Formula & Symmetry & Case & Theory & Remark & Result \\
\hline
CO2* → CO* + O* on Ir(211) at a CO precoverage of 9.1 nm⁻² & - & slab cell with a surface area of 1.09 nm² & rev-vdW-DF2 & this method missed its lab check on clean surfaces' barriers & Ea from the adsorbed reactant 1.07 eV; reverse barrier height, Eb,rev, from products at infinite separation on the surface 0.72 eV; energy of the activated complex relative to the reactant in the gas phase 0.89 eV \\
reaction HI* → H* + I* on Al/Cu-terminated θ-CuAl2(101) & - & - & rev-vdW-DF2 & the saddle is mainly another motion than the bond's breaking & I-H bond length in the transition state (breaking bond) 1.64 angstrom; ν‡ (magnitude of the imaginary frequency, fixed slab) 110 cm⁻¹; net QTAIM charge on the adsorbate in the transition state -0.01 e; zero-point energy contribution to the forward activation barrier -0.01 eV \\
Ga2O3 in the amorphous state & - & O atom (bonded to 3 Ga at 1.82 to 1.96 Å), quenched structure 8, no defects & LAK on r²SCAN geometries & such values missed their lab check; a learned potential made the glass & ¹⁷O NMR quadrupolar coupling parameter C_Q 4.51 MHz \\
the reaction Al(CH3CH(CH2)CH3)(acac)* → Al(CH3CH(CH2)CH3)* + acac* on Al-terminated Ni2Al3(10-11) & - & acac: acetylacetonate & optB88-vdW//rev-vdW-DF2 & this method puts whole depositions too far uphill & reaction energy for separately adsorbed reactants and products 0.30 eV \\
gas-phase ligand exchange Cu(iPr-amd) + SiH2I2 → CuI + SiH2IN(C(CH3)(NCH(CH3)2))(CH(CH3)2) & - & iPr-amd: N,N'-diisopropylacetamidinate & PBE0-D3(BJ)//ωB97X-D3(BJ) & not checked against measurements & enthalpy change of the reaction at 298 K -110.5 kJ/mol \\
GaF3 (bulk) & R-3c & etch reaction GaF3(s) + 3 Hacnac(g) → Ga(acnac)3(g) + 3 HF(g) (acnac = 4-iminopent-2-en-2-olate) & HSE06-D3(BJ)//r²SCAN+rVV10 & only r2SCAN+rVV10 has a lab check's verdict & total reaction energy per atom removed 1.78 eV \\
gas-phase reaction Zr(OtBu)4 + H2S → Zr(OtBu)3(SH) + tBuOH & - & - & transition-state theory on ωB97M-V//PBE0-D3(BJ) & not checked against measurements; the saddle lies below the separated products; the barrier from the reactants' complex may be much higher & log10(k′/s⁻¹), with k′ the pseudo-first-order rate constant at 100 Pa co-reactant and 200 °C -0.8; log10(k′/s⁻¹), with k′ the pseudo-first-order rate constant at 100 Pa co-reactant and 300 °C -0.6; log10(k′/s⁻¹), with k′ the pseudo-first-order rate constant at 100 Pa co-reactant and 400 °C -0.4 \\
gaseous Si(allyl)Cl3 & - & name: (allyl)trichlorosilane & G0W0@ωB97X-D3(BJ)//ωB97X-D3(BJ) & - & ionization energy of occupied level 1, counted from the highest, degenerate levels grouped 10.0 eV; ionization energy of occupied level 2, counted from the highest, degenerate levels grouped 11.8 eV; ionization energy of occupied level 3, counted from the highest, degenerate levels grouped 12.1 eV; ionization energy of occupied level 4, counted from the highest, degenerate levels grouped 12.8 eV; ionization energy of occupied level 5, counted from the highest, degenerate levels grouped 13.2 eV; ionization energy of occupied level 6, counted from the highest, degenerate levels grouped 13.8 eV \\